DFT results

[HSE06-D3(BJ)//r2SCAN+rVV10 with a ωB97M-V cluster correction] α-cristobalite SiO2(101) with 4.9 single silanols per nm², reaction O-SiH3* + AcOH → O-SiH2(OAc)* + H2 (co-reactant's ligand exchange; following O-H* + SiH3(NiPr2) → O-SiH3* + HNiPr2; the grafted Si is bonded to one O of the surface), 1.63 nm² cell (remark: not checked against measurements): adsorption energy before reaction (negative if bound) = -0.84 eV, reaction energy (from the separated reactants to the separated products) = -1.11 eV, reaction energy (from the separated reactants to the adsorbed products, before desorption) = -1.15 eV, desorption energy of the gaseous product = 0.04 eV
[r2SCAN+rVV10] H-covered Si(001)-2×1, reaction SiCl4(g) + H* → SiCl3* + HCl(g) (exchange with a surface group; the two bonds swap partners) at a surface Si atom, 2.36 nm² cell (remark: not checked against measurements): adsorption energy before reaction (negative if bound) = -0.29 eV, reaction energy (from the separated reactants to the separated products) = 0.47 eV, reaction energy (from the separated reactants to the adsorbed products, before desorption) = 0.30 eV, desorption energy of the gaseous product = 0.17 eV
[HSE06-D3(BJ)//r2SCAN+rVV10] Ge(111) with a full layer of F, one on each top Ge atom, etch step (*Ge)3GeF + NH3(g) → (*Ge)3Ge(NH2) + HF(g) (NH3 replacing F), 1.25 nm² cell (remark: not checked against measurements): adsorption energy before reaction (negative if bound) = -0.75 eV, reaction energy (from the separated reactants to the separated products) = 0.11 eV, reaction energy (from the separated reactants to the adsorbed products, before desorption) = -0.30 eV, desorption energy of the gaseous product = 0.40 eV
[rev-vdW-DF2//r2SCAN+rVV10] pristine (1-102) facet of α-Al2O3, etch step CH2F2(g) → CH2F (on 1 Al and 1 O) + F (on 1 Al) (CH2F2 breaking its C-F bond), 1.22 nm² cell (remark: not checked against measurements): adsorption energy before reaction (negative if bound) = -0.78 eV, reaction energy (from the separated reactants to the product) = -1.82 eV